Computed values

crystal & symmetry & theory & remark & highest Γ-point phonon frequency [cm⁻¹] \\
\hline
AlIn$_{3}$As$_{3}$Sb & #160 & PBEsol & without LO-TO splitting & 299 \\
InCdGaF6 & P312 & r2SCAN & without LO-TO splitting & 504 \\